First-principles data

r²SCAN run on Sr3Ca3Ag4 (space group Amm2) finished: reflectance at 450 nm = 63 %, reflectance at 550 nm = 65 %, reflectance at 633 nm = 71 %, reflectance at 650 nm = 73 %
r²SCAN run on Cu3YCa (space group Cmcm) finished: unscreened intraband plasma energy = 4.28 eV, smallest eigenvalue of the unscreened plasma frequency tensor = 3.90 eV, position of the lowest plasmon resonance = 11.58 eV, Q_LSP (−ε′/ε″) at 633 nm = 1.3, absorptance averaged over the solar spectrum in the opaque limit = 30 %, luminous transmittance of a 10 nm thick film = 46 %
HSE06 run on SbSe2 (space group Cm) finished: calculated energy gap = 0.89 eV
r2SCAN+rVV10 run on C12H10CdN6O3 (space group P-1) finished: splitting of the top two valence bands = 0.00 eV
r2SCAN+rVV10 run on ordered BaTe0.25S0.75 (space group Cmmm) finished: stiffness coefficient c44 = 16.3 GPa, stiffness coefficient c55 = 41.1 GPa, stiffness coefficient c66 = 16.3 GPa
r2SCAN shifted to the HSE06 gap run on GePoO4 (space group I41/amd) finished: long-wavelength refractive index = 2.19, high-frequency relative permittivity = 4.79, refractive index at 589 nm = 2.26, long-wavelength refractive-index anisotropy = 0.066, double refraction for 589 nm light = 0.061, reciprocal dispersive power = 23
r²SCAN run on Au6Ag2Pd (space group C2/m) finished: average Bader charge of Pd = 0.03 e, average Bader charge of Ag = 0.26 e, average Bader charge of Au = -0.09 e
r²SCAN run on AuZr4C2As (space group P-6m2) finished: normalized first moment of the occupied As 4s projected density of states about EF = -11.03 eV, arsenic 4p occupation number per atom = 3.8, normalized first moment of the occupied As 4p projected density of states about EF = -3.00 eV
HSE06 run on CsNF6 (space group R-3m) finished: calculated Eg (direct) = 4.68 eV, calculated band gap with SOC = 4.52 eV
r²SCAN run on BaTi4O9 (space group Pmmn) finished: principal component of the electric field gradient at the barium site = -1.27 ×10²¹ V/m², ηQ(Ba) = 0.35, absolute value of eQV_zz/h at the barium nucleus = 7.24 MHz, highest zero-field quadrupole resonance frequency of the Ba nuclei = 3.69 MHz
r²SCAN run on Nb2BSb (space group P63/mmc) finished: imaginary part of the dielectric constant due to interband transitions at 3 eV = 12, imaginary part of the dielectric constant due to interband transitions at 5 eV = 16
r²SCAN run on Ba2ZnPtO6 (space group Fm-3m) finished: reflectance at 450 nm = 15 %, reflectance at 550 nm = 9 %, reflectance at 633 nm = 25 %, reflectance at 650 nm = 27 %
r²SCAN run on PtHoGe (space group Pnma) (remark: metallic, and in good metals electrons carry most of the heat) finished: electronic part of the thermal conductivity at room temperature derived from the electrical resistivity via the W–F law = 21 W m⁻¹ K⁻¹, ratio of bulk to shear moduli (K/G) = 2.25, vl = 4.15 km s⁻¹, S-wave velocity VS = 2.19 km s⁻¹, average speed of sound = 2.45 km s⁻¹, Debye temperature (ΘD) = 274 K, glass limit of κ_lat = 0.67 W m⁻¹ K⁻¹
r²SCAN run on V2CS (space group P63/mmc) finished: V–C nearest-neighbor distance = 2.06 Å, V–S nearest-neighbor distance = 2.46 Å
r²SCAN run on Zn2Pt2Sr (space group I4/mmm) finished: E_f = -0.75 eV atom⁻¹
r²SCAN run on KBiF6 (space group P42/mcm) finished: E_f = -2.38 eV atom⁻¹